Computed values

Task: estimate the r2SCAN+rVV10 result for a free-standing (100) film of 6 cation layers cut from body-centred tetragonal (P42/mnm) GaN (indexed with a = 5.5 Å, b = 5.5 Å, c = 3.2 Å, (2×1) slab, each surface with 2 adsorbed H2O per 35 Å²) (remark: not checked against measurements).
Answer: average bond length of 3-fold coordinated surface N 1.89 angstrom, Bader partial charge averaged over surface nitrogen atoms bridging 3 cations -1.60 e, average bond length of 4-fold coordinated surface N 1.96 angstrom, Bader partial charge averaged over surface nitrogen atoms bridging 4 cations -1.63 e, average M–NH3 bond length for surface NH3 coordinated to 1 cation 2.05 angstrom and average Bader charge of surface NH3 bonded to 1 cation 0.11 e

Q: What does r2SCAN+rVV10 give for an unsupported ultrathin film of rutile-phase TiO2 (P42/mnm) consisting of 4 cation planes parallel to (110) (1:1 replacement of oxygen by NH, 2 per side in a 38 Å² (2×1) cell) (remark: not checked against measurements)?
A: The mean bond length of N bound to 3 cations (inside the film) is 1.91 Å and the mean Bader charge of N bound to 3 cations (inside the film) is -1.33 e.

Q: What does r2SCAN+rVV10 give for a free-standing (100) film of 3 cation layers cut from body-centred tetragonal (P42/mnm) AlN (indexed on a 5.3 × 5.3 × 3.1 Å cell, bare) (remark: not checked against measurements)?
A: The average bond length of 3-fold coordinated surface N is 1.79 angstrom, the Bader partial charge averaged over surface nitrogen atoms bridging 3 cations is -2.35 e, the average bond length of 4-fold coordinated surface N is 1.87 angstrom and the Bader partial charge averaged over surface nitrogen atoms bridging 4 cations is -2.42 e.